DFT results

1. vapor-phase conversion of Mo(CH2CHCH2)4 and SiH3N(CH3)2 into Mo(CH2CHCH2)3(N(CH3)2) and SiH3CH2CHCH2 via exchange of ligands: ωB97X-D3(BJ) ΔS of reaction at 1 bar and 298 K 41.1 J/(mol K), zero-point energy correction to the reaction enthalpy -8.0 kJ/mol
2. gas-phase protolysis W((CH3)3CN)2(N(CH3)2)2 + HCOOH → W((CH3)3CN)2(N(CH3)2)(HCOO) + HN(CH3)2: ωB97X-D3(BJ) ΔS of reaction at 1 bar and 298 K -5.5 J/(mol K), zero-point energy correction to the reaction enthalpy 4.1 kJ/mol
3. the gas-phase protolysis Rh(EtCp)(chd) + CH3OH → Rh(CH3O)(chd) + EtCpH, EtCpH: 1-ethylcyclopentadiene, chd: 1,3-cyclohexadiene: ωB97X-D3(BJ) ΔS of reaction at 1 bar and 298 K 34.6 J/(mol K), zero-point energy correction to the reaction enthalpy -3.4 kJ/mol